Calculated properties

Within r2SCAN, F_i in tantalum heminitride (Ta2N) [P-31m] (energetically preferred site, F with 4 Ta and 3 N neighbors) is found to have a shortest fluorine-tantalum distance of 2.04 Å, a shortest fluorine-nitrogen distance of 2.24 Å and a separation of the fluorine atom from the closest ideal F-neighboring tantalum lattice site of 1.57 Å.